{"compound": "lead uranium sulfide Pb₂US₄", "space_group": "Pbam, no. 55", "method": "r2SCAN+rVV10", "electron density of states mass [m_e]": 2.6, "effective density of conduction states at 300 K [per cm³]": 1.1e+20, "distance to the next conduction band of its spin [eV]": 0.00, "distance to the conduction bottom of the other spin [eV]": 0.32, "hole mass [m_e]": 7.1, "hole density of states mass [m_e]": 6.6}